alpha-TiAu, Ge(Au) center, 1 in 16 / TM (remark: doubtful: it includes the strain energy of another functional's geometry) / substitution energy E_sub 0.12 eV
Heusler ZrRu2Sn, Ru(Sn) (q = 0) center, 32-atom cell / TPSS (remark: doubtful: the average over energy may be far from the value at the Fermi level itself, and can even change the other way) / density of states within about 0.4 eV of the Fermi energy 0.352 states/eV per atom
NaAcPb2S4 [I4/mmm, #139] / HSEsol / theoretical min. direct gap 1.316 eV / harmonic mean of the directional hole effective masses 0.158 m₀
CoCu6Al [R-3m, #166], (11-20) slab, 4.0 Å film / PBEsol+DMFT / long-time d-shell moment in the paramagnet (maximum over sites) 1.328 Bohr magnetons / largest unscreened (instantaneous) d-shell local moment 1.718 Bohr magnetons / quasiparticle mass enhancement factor m*/mb 3.167
CdPd17Te12 [Amm2, #38] / r2SCAN / density of states within about 0.4 eV of the Fermi energy 0.496 states/eV per atom
Fe7Ni [P4/mmm] / PBEsol (remark: doubtful) / a 4.878 Å / c 3.453 Å
NbIr, film with its surfaces parallel to the (101) planes, about 9 Å thick, with Mn for the outermost Nb / MGGAC / density of states within about 0.2 eV of the Fermi energy 0.785 states/eV per atom / spin polarisation in the vicinity of the Fermi level -8.40 % / largest atomic spin magnetic moment 4.036 Bohr magnetons
La4ZnCd2HgSi4 [C2, #5] / r2SCAN / density of states within about 0.4 eV of the Fermi energy 0.545 states/eV per atom